At the rVV10 level, zirconium diselenide (ZrSe2) [R3m, rhombohedral] (same cell size and shape as MoSe2) shows an average DOS within approximately ±0.2 eV of the Fermi level of 0.504 states/eV per atom and an average electron speed at the Fermi level of 2.775 10⁵ m/s.

At the DFT-r2SCAN level, MgYScPt2 [I-4m2, tetragonal] (+1.5% biaxial (001) strain at constant perpendicular cell length) shows an average DOS within approximately ±0.2 eV of the Fermi level of 0.693 states/eV per atom, an energy difference ΔE with respect to the unstrained lattice of 5.832 meV per atom and an average in-plane normal stress (+ tensile, − compressive) of 2.883 GPa.